Calculated properties

TiCoSi [P-62m], substitutional Ag on the Ti site, 1 out of 9 | r²SCAN | substitutional energy: 2.87 eV
BaBF5(100) surface [Pmn21], 12.4 Å slab | r²SCAN-L (remark: doubtful: it includes the strain energy of another functional's geometry) | E_surf: 0.42 J m-2